First-principles data

crystal, space group, theory, result
TmCr4Al8, I4/mmm, DFT (r2SCAN), largest spin moment within a sphere without 4f moments 2.86 μB; best other order less best altermagnet -206 meV per magnetic atom
CrNi2Pd, P4/mmm, DFT (r2SCAN), site moments (Ni) 0.42 μB; site moments (Pd) 0.10 μB
NiMnO2F2, P2/c, r2SCAN+U, Neel temperature 59 K; mean field temperature 122 K; Curie Weiss temperature -34 K
Pd8GeBi2, Immm, DFT (r2SCAN), states at the Fermi level per eV per atom of its element (Pd 4d) 0.29; states at the Fermi level per eV per atom of its element (Ge 4s) 0.068; states at the Fermi level per eV per atom of its element (Ge 4p) 0.30; states at the Fermi level per eV per atom of its element (Bi 6s) 0.073; states at the Fermi level per eV per atom of its element (Bi 6p) 0.52